Simulation summary

According to GGA-PBEsol, the V_{C}^0 defect in Si5C in #119 (54-atom cell, Si-rich) (remark: doubtful: the reference from which the result counts may be unsound) has an E_form of 1.8 eV. At the PBE+D4 level, the V_{O}^0 defect (site 1 of 6) in In2GaAlO6 in #8 (30-atom cell, from the pure elements) (remark: doubtful: it includes the strain energy of another functional's geometry) shows an E_form of 4.3 eV. According to PBE+D3(BJ), the As_{P}^0 defect in Ga4PAs3 in #25 (32-atom cell, from the pure elements) (remark: doubtful: it includes the strain energy of another functional's geometry) has an E_form of 0.2 eV. According to SevenNet-l3i5 (machine-learned potential), the V_{Sn}^0 defect (site 3 of 3) in Sn3SiGe4 in #156 (32-atom cell, from the pure elements) has an E_form of 1.2 eV.